DFT results

Calculations on Mn15O28 (P-1, no. 2) with r2SCAN+U yield a net spin moment of 1.14 μB per atom.

Calculations on Pd12MnLa3 (P4/mmm, no. 123) with DFT-r2SCAN yield a net spin moment of 0.00 μB per atom.

Calculations on IrGaSr3O7 (Cm, no. 8) with DFT-r2SCAN yield a net spin moment of 0.17 μB per atom.

Calculations on TiMnCo2Rh2Al2 (P-4m2) with DFT-r2SCAN yield a net spin moment of 0.63 μB per atom.

Calculations on CoCu2NaF6 (P1, no. 1) with r2SCAN+U yield a net spin moment of 0.40 μB per atom.

Calculations on TlNpBr4 (C2/c) with r2SCAN+rVV10 yield a net spin moment of 0.67 μB per atom.

With DFT-r2SCAN, we obtain for AgPd8 (I4/mmm, no. 139) a net spin moment of 0.21 μB per atom.

With r2SCAN+rVV10, we obtain for SnMnTl2Se4 (I-42m, no. 121) a net spin moment of 0.00 μB per atom.

Calculations on CrPb2SrF8 (P-1, no. 2) with r2SCAN+U yield a net spin moment of 0.33 μB per atom.

With r2SCAN+U, we obtain for Cs2CaU2O7 (I4/mmm) a net spin moment of 0.00 μB per atom.

With DFT-r2SCAN, we obtain for La2MgRhO6 (P-1) a net spin moment of 0.10 μB per atom.

Calculations on Ag3RbCs4F12 (I4/mmm, no. 139) with DFT-r2SCAN yield a net spin moment of 0.10 μB per atom.

With DFT-r2SCAN, we obtain for NbTa4Ti (P-3m1, no. 164) a net spin moment of 0.12 μB per atom.

Calculations on Gd2AsCl2 (P-3m1, no. 164) with r2SCAN+rVV10 yield a net spin moment of 0.00 μB per atom.

With r2SCAN+rVV10, we obtain for CeKSiS4 (P21, no. 4) a net spin moment of 0.14 μB per atom.

With DFT-r2SCAN, we obtain for CoSeS (P213, no. 198) a net spin moment of 0.33 μB per atom.

Calculations on OsLiRb3O4 (C2/c, no. 15) with DFT-r2SCAN yield a net spin moment of 0.00 μB per atom.

Calculations on YbRbFr2Cl6 (Fm-3m, no. 225) with r2SCAN+rVV10 yield a net spin moment of 0.10 μB per atom.

With DFT-r2SCAN, we obtain for NpAc3P2N8 (P-3m1, no. 164) a net spin moment of 0.00 μB per atom.

With r2SCAN+U, we obtain for PuPbNa2Cl8 (P2/m, no. 10) a net spin moment of 0.33 μB per atom.

With r2SCAN+U, we obtain for TiMn7Ca7SrO24 (R3m, no. 160) a net spin moment of 0.07 μB per atom.

Calculations on ScHfCoRh (F-43m) with DFT-r2SCAN yield a net spin moment of 0.26 μB per atom.

Calculations on Zn3Co4 (I4/mmm, no. 139) with DFT-r2SCAN yield a net spin moment of 0.95 μB per atom.

Calculations on Pd2MnMg (I4/mmm, no. 139) with DFT-r2SCAN yield a net spin moment of 0.00 μB per atom.

Calculations on CrN3H9Br3 (P-1, no. 2) with r2SCAN+U+rVV10 yield a net spin moment of 0.19 μB per atom.

With DFT-r2SCAN, we obtain for TiRhLaO6 (C2, no. 5) a net spin moment of 0.22 μB per atom.

Calculations on AlAu2La2 (C2/m, no. 12) with DFT-r2SCAN yield a net spin moment of 0.06 μB per atom.

With r2SCAN+rVV10, we obtain for Bi2La4N (P21/m, no. 11) a net spin moment of 0.08 μB per atom.

With DFT-r2SCAN, we obtain for Bi2CrTi8 (Immm, no. 71) a net spin moment of 0.00 μB per atom.

With r2SCAN+rVV10, we obtain for Sn2PuI6 (C2/m, no. 12) a net spin moment of 0.67 μB per atom.

With DFT-r2SCAN, we obtain for Mn2Cr3V (Cm, no. 8) a net spin moment of 0.00 μB per atom.

Calculations on Ag3Y4 (I4/mmm, no. 139) with DFT-r2SCAN yield a net spin moment of 0.34 μB per atom.